* SnSTe (P21/m): DFT-LDA formation energy -0.3 eV/atom
* monoclinic CAsF5N2OS2 (P2_1/c): r2SCAN+D3(BJ) formation energy -1.2 eV/atom
* trigonal Zr2TiSn2Se10 (P3m1): DFT-LDA (remark: doubtful: it includes the strain energy of another functional's geometry) formation energy -0.9 eV/atom
* trigonal Mo4Ir3Ni3 (P3m1): DFT (PBEsol) formation energy 0.1 eV/atom
* K3NbO2SeS (Cmc21): r2SCAN meta-GGA formation energy -1.9 eV/atom
* Ca2TeSe2 (I4/mmm): DFT-LDA formation energy -1.5 eV/atom
* tetragonal VTaSi (I4/mmm): DFT (PBEsol) formation energy -0.2 eV/atom
* tetragonal Mn8Ga (I4/mmm): optPBE-vdW (remark: doubtful: it includes the strain energy of another functional's geometry) formation energy 0.0 eV/atom
* orthorhombic Re5Ga (Cmmm): SevenNet-l3i5 (machine-learned potential) formation energy 0.2 eV/atom
* orthorhombic SiZr2N (Immm): r2SCAN meta-GGA formation energy -0.6 eV/atom
* rhombohedral MnTiH6 (R-3m): RPA@PBEsol (remark: doubtful: it includes the strain energy of another functional's geometry) formation energy 0.2 eV/atom
* tetragonal Hf3Ta2C3N2 (I4/mmm): SevenNet-0 (machine-learned potential) formation energy -1.2 eV/atom
* trigonal VWAl (P3m1): RPA@r2SCAN formation energy -0.1 eV/atom
* tetragonal LiBaAgHfS4 (P-42c): r2SCAN meta-GGA formation energy -1.6 eV/atom
* Rb2BaSn2Se4 (C2/m): HSE06 hybrid DFT formation energy -1.2 eV/atom
* tetragonal Sc5Ag4Al (P4/mmm): HSE06 hybrid DFT formation energy -0.3 eV/atom
* rhombohedral CdZn3PbO6 (R3m): r2SCAN meta-GGA formation energy -1.3 eV/atom
* triclinic Sr4Ru2CoNiSi4 (P1): MACE-MPA-0 (machine-learned potential) formation energy -0.5 eV/atom
* hexagonal Sr2NiAu (P6_3/mmc): vdW-DF2 formation energy -0.5 eV/atom
* hexagonal PdIrNi2Ge2 (P-6m2): r2SCAN meta-GGA formation energy -0.2 eV/atom
* orthorhombic YZnGa (Imm2): HSE06 hybrid DFT (remark: doubtful: it includes the strain energy of another functional's geometry) formation energy -0.6 eV/atom
* rhombohedral LaScP2 (R-3m): DFT (PBEsol) formation energy -1.5 eV/atom
* Ti2MoGe2Si4 (C222): SCAN (remark: doubtful: it includes the strain energy of another functional's geometry) formation energy -0.4 eV/atom
* monoclinic MgGa2Se3Te (C2): HSE06 hybrid DFT formation energy -0.8 eV/atom